Simulation summary

Q: What does r2SCAN+rVV10 give for the band of the antisymmetric N-C stretch of CH3 bonded to N (mixed with the rock of CH3 bonded to N; one mode per cell) at the reacting site before the step O-Hf(C5H5)(NMe2)(OH)* + H2O → O-Hf(C5H5)(OH)2* + HNMe2 (earlier: HfCp(NMe2)3 binds at O-H and loses NMe2 as HNMe2, then H2O replaces the grafted group's NMe2 with OH, releasing HNMe2) on (101) surface of α-cristobalite SiO₂ with 4.9 Q³ silanols/nm² (cell area 1.6 nm²) (remark: such values missed their lab check in r2SCAN+rVV10)?
A: The harmonic vibrational frequency is 1149 cm^-1.